r²SCAN+rVV10 with HSE06 band edges run on InGaO3 (0001) covered by SrCO3 (001) finished: VBM of SrCO3 relative to InGaO3 = 0.376 eV, CBM of SrCO3 relative to InGaO3 = 3.48 eV
r²SCAN+rVV10 with HSE06 band edges run on cubic GeTe (111) covered by hexagonal ZnS (10-10) [4H polytype] finished: VBM of ZnS relative to GeTe = -1.70 eV, CBM of ZnS relative to GeTe = 1.46 eV
r²SCAN+rVV10 with HSE06 band edges run on Cu3NbSe4 (110) covered by ThNiSn (110) finished: VBM of ThNiSn relative to Cu3NbSe4 = 1.09 eV, CBM of ThNiSn relative to Cu3NbSe4 = -0.827 eV
r²SCAN+rVV10 with HSE06 band edges run on hexagonal MoTe2 (0001) covered by K3OI (110) finished: VBM of K3OI relative to MoTe2 = 0.400 eV, CBM of K3OI relative to MoTe2 = 1.55 eV
r²SCAN+rVV10 with HSE06 band edges run on NaMgAs (001) covered by In4Sn3O12 (001) finished: VBM of In4Sn3O12 relative to NaMgAs = -3.10 eV, CBM of In4Sn3O12 relative to NaMgAs = -2.08 eV
r²SCAN+rVV10 with HSE06 band edges run on SrO2 (001) covered by BeTe (100) finished: VBM of BeTe relative to SrO2 = 2.57 eV, CBM of BeTe relative to SrO2 = 0.247 eV
r²SCAN+rVV10 with HSE06 band edges run on P21/m ZrS3(001) on R-3m Bi2Te3(0001) finished: VBM of ZrS3 relative to Bi2Te3 = -1.37 eV, CBM of ZrS3 relative to Bi2Te3 = 0.336 eV
r²SCAN+rVV10 with HSE06 band edges run on Sc2O3 (110) covered by AlP (110) finished: VBM of AlP relative to Sc2O3 = 2.15 eV, CBM of AlP relative to Sc2O3 = -1.27 eV
r²SCAN+rVV10 with HSE06 band edges run on CuAlS2 (101) covered by SrNb2O6 (101) finished: VBM of SrNb2O6 relative to CuAlS2 = -3.29 eV, CBM of SrNb2O6 relative to CuAlS2 = -1.92 eV
r²SCAN+rVV10 with HSE06 band edges run on In6S7 (100) covered by tetragonal PbTiO3 (100), lattice match 2 finished: VBM of PbTiO3 relative to In6S7 = -1.54 eV, CBM of PbTiO3 relative to In6S7 = 0.608 eV
r²SCAN+rVV10 with HSE06 band edges run on R3m MoS2(0001) on Fddd BaAu2P4(111), fit 2 finished: VBM of MoS2 relative to BaAu2P4 = -0.712 eV, CBM of MoS2 relative to BaAu2P4 = -0.0680 eV
r²SCAN+rVV10 with HSE06 band edges run on TlInSe2 (100) covered by Bi4O7 (010) finished: VBM of Bi4O7 relative to TlInSe2 = -0.107 eV, CBM of Bi4O7 relative to TlInSe2 = 1.04 eV
r²SCAN+rVV10 with HSE06 band edges run on Ag2BaGeS4 (100) covered by Ag3AsS4 (010) finished: VBM of Ag3AsS4 relative to Ag2BaGeS4 = -0.759 eV, CBM of Ag3AsS4 relative to Ag2BaGeS4 = -0.796 eV
r²SCAN+rVV10 with HSE06 band edges run on Cu2CdSnS4 (001) covered by MgIn2S4 (100) finished: VBM of MgIn2S4 relative to Cu2CdSnS4 = -1.96 eV, CBM of MgIn2S4 relative to Cu2CdSnS4 = -0.300 eV
r²SCAN+rVV10 with HSE06 band edges run on CuGaSe2 (110) covered by HgCdO2 (11-1) finished: VBM of HgCdO2 relative to CuGaSe2 = -1.42 eV, CBM of HgCdO2 relative to CuGaSe2 = -0.934 eV
r²SCAN+rVV10 with HSE06 band edges run on SrTiO3 (100) covered by SrZnF4 (001) finished: VBM of SrZnF4 relative to SrTiO3 = -2.37 eV, CBM of SrZnF4 relative to SrTiO3 = 1.95 eV